{"formula": "V4O9N", "sg": "No. 1", "case": "mid pair", "xc": "rVV10", "remark": "doubtful: the reference from which the result counts may be unsound", "pair binding energy (negative = bound) [eV]": -3.210}
{"formula": "Cu5Si10Ge2P13", "sg": "No. 8", "case": "two solute atoms near each other", "xc": "r2SCAN", "pair binding energy (negative = bound) [eV]": -0.717}